Crystal; Symmetry; experiment; Theory; Lattice constant a [angstrom]; c [angstrom]; Crystallographic density D_x [g/cm3]; Average nearest-neighbour interatomic distance [angstrom]; Closest interatomic contact involving titanium [angstrom]
TiO2; #152; TiO2 (rutile, P42/mnm): density = 4.25 g/cm³ (from X-ray cell); DFT-PBE; 5.756; 6.326; 2.192; 1.822; 1.822